## Rb2OsRuF12 (C2, #5)
PBEsol results
remark: doubtful: a missing or small moment may come from starting with too little spin, or none
calculated band gap: 0.00 eV

## ZnGaNO (Pca21, #29)
PBEsol results
calculated band gap: 1.26 eV

## Fe5Pt4Pd (Pmmm, #47)
AM05 results
calculated band gap: 0.00 eV

## In3Ga4AlAs8 (Pm, #6), +2% (010) biaxial strain, out-of-plane dimension fixed
HSE06 results
calculated band gap: 0.40 eV

## Mo5W4Al (P4/mmm, #123)
HSE06 results
calculated band gap: 0.00 eV

## NaHgPS4 (I-4, #82)
WC results
calculated band gap: 2.10 eV

## C2Si3 (Imma, #74)
OFR2 results
calculated band gap: 0.00 eV

## NbVMo4 (P21/m), -1.2% biaxial strain in the (001) plane
r²SCAN results
calculated band gap: 0.00 eV

## SrMg5Se6 (C2/m)
HSE06 results
calculated band gap: 3.09 eV

## TaW3Se8 (P-6m2, #187), (0001)-plane biaxial strain: -0.8%
GFN1-xTB (tight binding) results
calculated band gap: 0.00 eV

## WMoTe4, freestanding sheet
optB88-vdW results
calculated band gap: 0.00 eV

## V3B4 (Immm), +3% shear strain between [001] and [010]
AM05 results
calculated band gap: 0.00 eV